Relaxed structures from a DFT study of one impact of a neutral 50 eV Ar atom on fluorinated monoclinic HfO2(-111), with 18.3 F per nm²; incident along the normal, on a line that passes 1.88 Å from F 1.8 Å above the top and 1.18 Å from F 1.2 Å above the top

They can include metastable forms, forms that only their symmetry keeps from distorting, and reference structures, such as a clean host or a free molecule. Many lattices were held, and may come from another functional. Learned potentials proposed many of the starting structures, and made any amorphous part.

A slab after an impact (47 F, 36 Hf and 48 O atoms, net moment 1 μB), relaxed in r2SCAN with the first 45 atoms held:
131
Lattice="11.8704 0 0 -4.9449 11.0328 0 0 0 24.8" pbc="T T F"
F 9.338 1.95 2.002
F 3.736 5.632 2
F -1.868 9.308 2
F 6.496 1.331 2.55
F 0.893 5.012 2.549
F 7.156 8.689 2.55
F 2.478 2.905 2.79
F 8.741 6.584 2.793
F 3.136 10.257 2.793
F -0.059 2.375 2.91
F 6.208 6.051 2.912
F 0.603 9.726 2.913
F 7.902 3.656 3.112
F 2.297 7.333 3.113
F -3.308 11.009 3.113
F 10.588 0.273 3.436
F 4.982 3.952 3.436
F -0.624 7.63 3.437
O 4.238 0.622 3.831
Hf 9.644 2.478 3.787
O -1.368 4.301 3.831
Hf 4.039 6.155 3.787
O 4.898 7.978 3.832
Hf -1.566 9.832 3.787
Hf 6.326 0.195 4.047
Hf 0.721 3.875 4.045
Hf 6.986 7.552 4.046
Hf 3.796 2.488 4.232
Hf -1.809 6.166 4.234
Hf 4.457 9.844 4.234
F 8.348 0.873 4.5
F 2.743 4.551 4.499
F -2.862 8.229 4.502
Hf 0.484 0.349 4.714
Hf 6.749 4.027 4.713
Hf 1.144 7.705 4.713
F 1.806 2.053 4.871
O 5.873 2.157 4.941
F 8.072 5.729 4.874
O 0.267 5.835 4.941
F 2.467 9.407 4.875
O 6.533 9.512 4.942
O -0.677 2.062 5.205
O 5.588 5.74 5.205
O -0.017 9.419 5.206
O 8.502 3.228 5.453
O 2.892 6.915 5.455
O -2.716 10.577 5.463
O 3.806 2.905 6.187
O -1.791 6.588 6.175
O 4.467 10.267 6.174
O 6.598 0.206 6.487
O 1.003 3.889 6.51
O 7.256 7.543 6.467
O 0.206 0.254 6.823
O 6.483 3.928 6.818
O 0.869 7.602 6.832
Hf 5.478 1.988 7.125
Hf -0.101 5.651 7.105
Hf 6.174 9.322 7.083
O 4.203 0.422 7.291
Hf -0.285 2.312 7.305
O -1.403 4.098 7.293
Hf 5.959 5.985 7.286
O 4.873 7.776 7.281
Hf 0.369 9.679 7.324
O 9.618 1.674 7.54
Hf 8.531 3.457 7.499
O 4.006 5.367 7.488
Hf 2.922 7.154 7.52
O -1.567 9.031 7.546
Hf -2.683 10.816 7.529
Hf 8.34 0.101 7.713
Hf -2.865 7.485 7.716
Hf 2.772 3.796 7.767
O 1.778 1.839 7.99
O 8.025 5.527 7.998
O 2.408 9.217 8.008
O -3.97 9.243 8.31
O 7.231 1.898 8.354
O 1.64 5.587 8.386
O -1.204 6.53 8.649
O 5.102 10.201 8.633
O 4.493 2.904 8.702
O -0.278 2.519 9.345
O 5.942 6.134 9.352
O 0.424 9.996 9.393
O 2.612 0.005 9.643
O 8.824 3.669 9.65
O 3.312 7.434 9.593
O 2.346 3.601 9.89
O -3.264 7.3 9.885
O 3.063 10.948 9.918
F 0.175 0.016 9.987
F 0.752 7.453 9.958
Hf 1.461 1.742 10.087
Hf 7.696 5.456 10.067
Hf 2.127 9.099 10.14
F -0.158 4.907 10.316
F 6.445 3.692 10.437
F 6.187 8.514 10.361
F 5.5 1.346 10.603
Hf 7.724 1.926 10.589
Hf -1.23 6.943 10.601
Hf 5.129 10.583 10.578
Hf 1.865 5.62 10.72
Hf 4.355 3.306 10.762
Hf -3.658 9.26 10.832
O 3.913 5.237 10.933
O 9.719 1.424 10.987
O -1.557 8.839 10.977
Hf -1.396 3.288 11.11
Hf 4.81 7.003 11.087
Hf -0.75 10.704 11.118
F 3.165 1.751 11.409
F -2.427 5.429 11.41
F 3.942 9.149 11.435
F 0.373 2.16 11.733
F 6.638 5.995 11.704
F 2.526 7.227 11.815
F 1.069 9.632 11.758
F 0.071 6.53 12.032
F 6.446 10.141 12.036
F -2.892 10.714 11.987
F 1.698 4.495 12.236
F 8.129 8.126 12.345
F 7.325 1.503 12.386
F 5.014 3.249 12.542
F 4.921 7.301 12.947
F 4.418 0.045 12.951
F -1.36 3.644 12.963
